Compound, Space group, System, Functional, Remark, ²⁵Mg isotropic hyperfine coupling constant [MHz], b(²⁵Mg) = (A∥ − a)/2 [MHz]
ferroelectric orthorhombic HfO2, -, "Mg–Si complex (MgHf–SiHf), charge -3, spin 1/2, about C1 symmetry, nucleus: Mg with 6 O at 2.11 to 2.27 Å, part of the defect, 3.19 Å from the atom with the most spin", PBEsol on HSE06 geometries, the electron may be partly the host's own; the isotropic part lacks core polarization, -1.82, -0.16
4H-SiC, #186, "Mg–Mg complex (MgSi–MgSi), 4H polytype, charge -1, spin 3/2, on the hexagonal site of Si and the quasi-cubic site of Si, about C1 symmetry, nucleus: Mg with 4 C at 2.05 to 2.17 Å, part of the defect, 2.07 Å from the atom with the most spin", r2SCAN on HSE06 geometries, the isotropic part lacks core polarization, 1.72, 0.96
MgO, -, "Ge atom occupying a Mg lattice site (GeMg), charge +1, spin 1/2, about Oh symmetry, nucleus: Mg with 6 O at 2.07 to 2.13 Å, 3.01 Å from the atom with the most spin, mean of 12 alike", DD-PBE0 on HSE06 geometries, this charge is never the stable one; the isotropic part lacks core polarization, 0.47, -0.08